| formula | space group | system | functional | remark | result |
|---|---|---|---|---|---|
| Mo(110), with half a layer of O in threefold hollows (2×1) | - | C atom (bonded to 3 H and O; C-O 1.45 Å; one of 2 alike) of intact adsorbed Hf(OMe)4, coverage 0.89 per nm² | RPBE ΔSCF on r²SCAN+rVV10 geometries | not checked against measurements | core-level C 1s binding-energy shift (relative to C bonded to 3 H and O in gaseous Hf(OMe)4, after adding the adsorbate-free surface's work function) -1.18 eV |
| bare (100) face of TiN | - | reaction Et2S → C4H9S* + H* (by C-H scission, on the surface's metal atoms; Et2S = diethyl sulfide), 1.16 nm² cell, gas at 10 Pa | transition-state theory on rev-vdW-DF2//r²SCAN+rVV10 | this method missed its lab check on sticking probabilities; with estimated vibrations | log10 of the first-order rate constant for reaction of the adsorbed species, in s⁻¹, at 250 °C -0.5 |
| amorphous MoO3 with 4.1 OH per nm² (a model of molybdenum's native oxide) versus methylated amorphous SiO2 (a model of SiOCH), with 2.8 Si-CH3 and 1.4 OH per nm² | - | initial uptake of bis(ethylcyclopentadienyl)ruthenium with no inhibitor, precursor at 10 Pa | transition-state theory on r²SCAN+rVV10 (no better than guessing on published processes) | this method missed its lab check on sticking probabilities; first steps on ideal surfaces, not a film's selectivity; one patch of a glass that a learned potential made; the slab may have a lower form; this approach missed its lab check on selectivity; uptake on SiOCH may be too high | log₁₀ of the uptake selectivity ratio, oxidized Mo over SiOCH, at 350 °C 10.7 |
| amorphous InGaZnO4 of low density (5.24 g/cm³) | - | O atom (neighbours Ga at 1.84 Å (which has 4 O), Ga at 1.84 Å (4 O), Zn at 2.02 Å (4 O)), defect-free, quenched sample 7 | HSE06 ΔSCF on r²SCAN geometries | not checked against measurements; a learned potential made the glass | XPS chemical shift ΔEb of the O 1s level relative to its mean in the defect-free film 0.43 eV |
| an O vacancy with added N near the interface of amorphous SiO2 on amorphous InGaZnO4 (model 2) | - | 2.3 Å into the amorphous InGaZnO4 from interface 1 | HSE06 | one site in one model; a metastable level; the glass itself may hold the carrier; this method missed its lab check | thermodynamic charge-state transition energy (0/-1) measured from the valence band top of amorphous InGaZnO₄ 1.82 eV |
| non-crystalline In-Ga oxide of metal composition In:Ga = 1:5 | - | O atom (bonded to 3 Ga; to 1 In and 2 Ga without the defect; 2.70 Å from the defect) at interstitial H (charge -1; as a hydroxyl; nearest metals Ga at 2.4 Å, Ga at 2.7 Å, In at 2.7 Å, Ga at 2.9 Å and Ga at 3.6 Å) | HSE06 on r²SCAN geometries | such values missed their lab check; a learned potential made the glass; metals trap two of the electrons, and in HSE06 such forms are almost never as stable as charge +1; includes a lasting rearrangement of the glass | ¹⁷O NMR quadrupolar coupling parameter C_Q 5.22 MHz |
| monoclinic (P21/c) HfO2 with La on 3.12% of the cation sites and Nb on 3.12% of the cation sites | - | stress-free, one quasi-random Hf30LaNbO64 cell | HSE06 on r²SCAN+rVV10 geometries | not checked against measurements | energy above the polar orthorhombic phase (Pca2_1) -58.0 meV per formula unit |
| amorphous In-Ga-Zn oxide (In:Ga:Zn = 5:1:6) | - | O atom (bonded to 3 In and 1 Zn; to 2 In and 2 Zn without the defect; 3.80 Å from the defect) at interstitial H (charge -1; as a hydroxyl; nearest metals Zn at 2.4 Å, In at 2.6 Å, In at 2.8 Å, In at 2.9 Å and In at 3.1 Å) | r2SCAN | not checked against measurements; a learned potential made the glass; metals trap two of the electrons, and in HSE06 such forms are almost never as stable as charge +1; includes a lasting rearrangement of the glass; without the cell's charged background, about 0.2 eV higher per unit of positive charge; with the core hole its sign may differ | initial-state O 1s binding energy relative to the average for oxygen in the defect-free film -0.54 eV; defect-induced initial-state shift in the O 1s binding energy of the same atom -0.81 eV |
| P-4m2 phase of Si₃Ge with tin substituted for 1.56% of its germanium atoms (1.9×10²⁰ dopants per cm³) | - | ordered alloy, periodic array of neutral dopants, at the undoped r2SCAN lattice, no spin-orbit coupling | r2SCAN | not checked against measurements | conduction band velocity renormalization v/v_undoped at the nominal Fermi level for one electron per dopant (corrected for Brillouin-zone folding) 1; retained spectral weight (unfolded conduction band, at the level for 1 electron/dopant) 100 %; fraction of conduction-band weight on tin at the level one electron per dopant would fill to 0.7 %; pre-doping CB weight on the replaced atom at EF for 1 e⁻ per dopant 0.6 % |
| amorphous In-Ga oxide (In:Ga = 2:1) | - | O atom (bonded to 3 In and 1 Ga; 2.84 Å from the defect) at an O vacancy holding one H (charge +1; as H on metal; the missing O was bonded to 2 In and 1 Ga; nearest metals In at 2.0 Å, In at 2.1 Å, Ga at 2.8 Å, In at 3.1 Å and Ga at 3.2 Å) | r2SCAN | not checked against measurements; a learned potential made the glass; includes a lasting rearrangement of the glass; without the cell's charged background, about 0.2 eV higher per unit of positive charge; with the core hole its sign may differ | initial-state O 1s binding energy relative to the average for oxygen in the defect-free film 0.12 eV; defect-induced initial-state shift in the O 1s binding energy of the same atom -0.01 eV |
| an isolated pair of neutral Ne and Ba atoms | - | lowest electronic state found, relative to the separate atoms | scalar-relativistic Hartree-Fock | not checked against measurements | interaction energy at a separation of 1.2 Å 43.13 eV; interaction energy at a separation of 1.3 Å 30.38 eV; interaction energy at a separation of 1.4 Å 21.73 eV; interaction energy at a separation of 1.5 Å 15.58 eV; interaction energy at a separation of 1.6 Å 11.13 eV; interaction energy at a separation of 1.8 Å 5.581 eV |
| titanium disilicide (TiSi₂) | Fddd, orthorhombic | Hᵢ diffusion, at the highest saddle for diffusion in three dimensions, H next to 2 Si and 1 Ti | r2SCAN | - | Bader charge on H -0.78 e; Bader atomic volume of hydrogen 4.8 Å^3 |